Calculated properties

r2SCAN+rVV10 gives Sn/V(110), single adatom at a close-packed step (remark: this method missed its lab check on barriers; the search for paths was incomplete; the program warned about an electronic state) a barrier for descending the step by exchange, from its upper edge of 0.157 eV.